Computed values

SevenNet-0 (machine-learned potential) predicts that lutetium monosilicide (space group Cmcm) has a volume of 20.2 Å³/atom.
r2SCAN+SOC gives Zr2TiAu (space group P42/mmc) a volume of 19.4 Å³/atom.
DFT-r2SCAN gives Pb3SnS4 (space group C2/m) (biaxial ε_∥ = +0.75%, (001) plane) a volume of 26.4 Å³/atom.
DFT-r2SCAN predicts that ZrSi2Ge (space group I4/mmm) has a volume of 16.7 Å³/atom.
rVV10 gives TiSnPtSe6 (space group P312) (at 6 GPa) a volume of 21.8 Å³/atom.
DFT-PBEsol gives ilmenite-type zinc metastannate a volume of 11.5 Å³/atom.
PET-MAD-S 1.6 (machine-learned potential) predicts that SrMgAl4 (space group P6/mmm) ([11-20] axis strained uniaxially by +1%) has a volume of 22.4 Å³/atom.
DFT-PBEsol predicts that Ni2CuTi (space group I4/mmm) has a volume of 11.6 Å³/atom.
BEEF-vdW gives AgCu2PS4 (space group Pmn21) (+2.4% uniaxial strain along [010]) a volume of 19.6 Å³/atom.
DFT (LDA) gives HfCuIn (space group P63mc) a volume of 17.5 Å³/atom.
r2SCAN+SOC gives YNb3Al8 (space group R3m) a volume of 16.8 Å³/atom.
PET-OMat-S (machine-learned potential) gives ScRh2Pt (space group P4/mmm) a volume of 15.4 Å³/atom.
DFT-r2SCAN gives HfV3Pt4 (space group I4mm) a volume of 15.4 Å³/atom.
DFT (LDA) gives CdZn2S3 (space group P31m) a volume of 20.5 Å³/atom.
PBEsol+D3(BJ) gives MgHgZn2Se4 (space group P-4m2) (-3% biaxial strain in the (001) plane) a volume of 23.6 Å³/atom.
revTPSS gives CuAuTe2 (space group P3m1) a volume of 26.7 Å³/atom.
PET-MAD-S 1.6 (machine-learned potential) predicts that ZrV2N (space group P4/nmm) has a volume of 13.0 Å³/atom.
DFT-r2SCAN predicts that SnPb2Se3 (space group P-3m1) has a volume of 28.8 Å³/atom.
DFT-r2SCAN gives Pd4Si (space group Cmmm) a volume of 15.2 Å³/atom.
GFN1-xTB (tight binding) predicts that Co3Si (space group P63/mmc) (+2.4% uniaxial strain along [0001]) has a volume of 10.6 Å³/atom.
DFT-PBEsol gives NaAg3TiSe4 (space group P-43m) a volume of 25.9 Å³/atom.
r2SCAN+SOC predicts that Hf2Ta2C3 (space group I4/mmm) has a volume of 13.2 Å³/atom.
DFT-PBEsol predicts that ZnInGaZrN4 (space group Pm) has a volume of 13.4 Å³/atom.
DFT (LDA) predicts that BaCaAu2Zn2 (space group P-3m1) has a volume of 22.8 Å³/atom.